A Ti atom (in C9H21O3Ti; bonded to 3 O, and to N of the surface) of the adsorbed product of the step Ti(OiPr)4 → Ti(OiPr)3* + OiPr* on clean TiN(100) (coverage 0.86 per nm²) was studied in r2SCAN ΔSCF on r2SCAN+rVV10 geometries (remark: its lab check passed, but had no case like this; not fully relaxed in its magnetic state; its calibration, in a metal, may not carry over; the product may have lower forms; less sure for a transition metal in a compound), where its core-level Ti 2p3/2 binding energy (from the Fermi level, calibrated to one measured line) equals 454.71 eV.
A surface Ti atom (bonded to H and 10 Ti, and to O and C of the adsorbate; 0.1 Å above the adsorbate-free surface's top heavy atom) beside reacted acetylacetone (enol) (split into C5H7O (on Ti), O (on Ti) and H (on Ti)) on uncovered (0001) face of titanium (coverage 0.84 per nm²) was studied in r2SCAN ΔSCF on r2SCAN+rVV10 geometries (remark: its lab check passed, but had no case like this; other products may be lower), where its core-level Ti 2p3/2 binding energy (from the Fermi level, calibrated to one measured line) equals 453.89 eV, its core-level Ti 2p3/2 binding-energy shift (relative to the substrate's own line) equals 0.16 eV, its initial-state part of the Ti 2p3/2 shift (relative to the substrate's own line) equals 0.30 eV and its final-state (screening) part of the Ti 2p3/2 shift (relative to the substrate's own line) equals -0.14 eV.
A surface Ti atom (bonded to 5 O, and to O of the adsorbate; 0.9 Å below the adsorbate-free surface's top heavy atom; one of 2 alike) beside intact adsorbed W(CO)6 on pristine (101) facet of anatase TiO2 (coverage 0.86 per nm²) was studied in HSE06 ΔSCF on r2SCAN+rVV10 geometries (remark: its lab check passed, but had no case like this; its calibration, in a metal, may not carry over; less sure, as electrons probably drifted into a level that the hole pulls down; less sure for a transition metal in a compound), where its core-level Ti 2p3/2 binding energy (from the vacuum level of the adsorbate-free surface, calibrated to one measured line) equals 463.53 eV.
Within r2SCAN ΔSCF on r2SCAN+rVV10 geometries, a surface Ti atom (bonded to 8 Si, and to C of the adsorbate; 0.1 Å below the adsorbate-free surface's top heavy atom) beside intact adsorbed CH2 on clean C54 TiSi2(001) surface (coverage 0.64 per nm²) (remark: its lab check passed, but had no case like this; the thin slab distorts; the surface is metastable, as it has a lower form; its calibration, in a metal, may not carry over) is found to have a core-level Ti 2p3/2 binding energy (from the Fermi level, calibrated to one measured line) of 453.69 eV.